compound	space group	case	method	remark	result
VWSSe3	P3m1	+1% biaxial strain in the (0001) plane	PBE+D3(BJ)	-	calculated band gap 0.00 eV
ScHO₂	Cmc2₁	under 2 GPa	rev-vdW-DF2	-	calculated smallest direct gap 4.403 eV
Li6Se2ClI	P4/mmm	-	GW (G₀W₀@PBE)	-	calculated band gap 5.09 eV
Si₆C₅	C2/m	-	GGA-PBE	-	density of states within about 0.4 eV of the Fermi level 0.235 states/eV per atom
Mg₂Co₃Pt₃C₂	P4̄m2	-	r²SCAN	-	volume 12.8 Å³ per atom
TaNbO₄	P2₁/c	-	SevenNet-0 (machine-learned potential)	-	formation energy -2.56 eV per atom
HfTa₂Mo₂C₅	C2/m	+4.5% [100]/[010] shear strain	MACE-MPA-0 (machine-learned potential)	-	energy relative to the unstrained cell 16.55 meV/atom; shear stress 10.45 GPa
HfZrCN	R3m	-1.6% biaxial strain in the (0001) plane	MACE-MPA-0 (machine-learned potential)	-	energy relative to the unstrained cell 11.53 meV/atom; mean in-plane stress, positive in tension -9.601 GPa
LiHgP	F-43m	-	LDA	-	lowest optical phonon at the zone centre (negative if imaginary) 168.7 cm⁻¹
YSc₂BN₄	I4̄m2	-	PET-OMAD-S (machine-learned potential)	-	formation energy -0.97 eV per atom
AlBNP	P3m1	+2% biaxial (0001) strain at constant perpendicular cell length	GGA-PBE	-	energy relative to the unstrained cell 11.92 meV/atom; mean in-plane stress, positive in tension 7.999 GPa
VAsBr	-	sheet, biaxial strain ε∥ = +3%	GGA-PBE	doubtful: the smearing may have much effect on the result	net magnetic moment 0.21 μB per atom